First-principles data

Within r2SCAN+D3(BJ), NbLuO4 in #13 is found to have a formation energy of -3.45 eV/atom.
AlAu in #198 (in the PdAl lattice) was studied in PBEsol (remark: without LO-TO splitting), where its highest zone-center phonon frequency equals 344 cm-1.